Computed values

Formula, Space group, Case, Functional, Remark, Electron effective mass [m_e], observed
cubic BaSnO3, Pm-3m, -, revPBE, -, 0.13, "BaSnO3 (cubic perovskite, Pm-3m): electron mass 0.19 m_e (film, 1.6e+19 carriers per cm³, n-type, at or below this carrier density)"
Ca3Ti2SnO9, Pm, on the lattice of Pb3Ti2SnO9, DFT (PBE), -, 1.05, -
Zn2LaSbO6, R-3, -, DFT (PBE), -, 0.40, -
otavite (CCdO3), -, (0001) in-plane biaxial strain of +1.5%, rVV10, -, 0.52, -
O4ScTa, P-4m2, -, DFT (r2SCAN), doubtful, 0.72, -
AsBGaP, R3m, -, SCAN, -, 0.31, -
LuNbO4, P-4m2, -, DFT (PBE), doubtful, 0.64, -
ordered Al0.25Ga0.75Sb0.25P0.75, R3m, constrained to the AlGa3AsP3 lattice, DFT (PBE), -, 0.17, -
AlIn2O6Y, R3, uniaxial strain ε = +1.6% along [0001], DFT (PBE), -, 0.29, -
Ce2HfO6, Immm, -, DFT (PBEsol), doubtful, 4.91, -
ordered PbZr0.5Ti0.5O3, R3m, -, DFT (PBEsol), -, 1.19, -
O4SiZn2 phase II, -, (001) in-plane biaxial strain of -0.75%, DFT (PBE), -, 0.33, -
Ge2HfO8Si, P2, -, SCAN, -, 0.39, -
BaPbTi2O6, Amm2, on the lattice of BaPbZr2O6, DFT (PBEsol), -, 1.32, -
ordered W0.5Mo0.5S1.75Se0.25, Pm, uniaxial strain ε = -2% along [010], WC, doubtful, 0.59, -
Mg2ZnCdO4, P-4m2, "+2% uniaxial strain along [110], other dimensions held", PBE+D3, -, 0.24, -
ordered Sc0.625Al0.125In0.25N, P2, (001) in-plane biaxial strain of -0.75%, mBJ, doubtful, 0.58, -
defect antifluorite CoLi6O4, -, -, PBEsol+U, -, 1.52, -
Cd3PbSeTe4Zn, C222, constrained to the Cd3ZnHgSeTe4 lattice, DFT (r2SCAN), -, 0.20, -
KBiTi2O6, I-42m, -, DFT (r2SCAN), doubtful, 1.21, -
N8Si5Zr, Pm, -, vdW-DF-C09, -, 1.15, -
alpha-Cs3Sb2Cl9, P321, -1.5% biaxial strain in the (11-20) plane, DFT (PBE), -, 1.02, -
AlO4P, I-4, -, DFT (r2SCAN), -, 0.56, -
ordered Cd0.75Zn0.25Br2, -, 2D sheet, RPBE, -, 0.35, -
Ba2BiO6Ta, Pmm2, -, rev-vdW-DF2, -, 1.17, -
HfO8SiSn2, Cmm2, -, DFT (LDA), -, 0.31, -
AlN5Y4, C2/m, -, DFT (PBE), -, 0.24, -
ordered Ba0.5Sr0.5HfO3, Fm-3m, -, rSCAN, -, 0.48, -
Br3PbTl, Pm-3m, -, DFT (LDA), -, 0.58, -
ordered W0.75Mo0.25O3, P4, (100) in-plane biaxial strain of -1.2%, AM05, -, 0.22, -
SSeZr, -, "2D sheet, +1% in-plane biaxial strain", DFT (PBEsol), -, 0.43, -
ordered SnS0.5Se1.5, P2/m, (001) in-plane biaxial strain of +2.4%, r2SCAN+rVV10, -, 0.30, -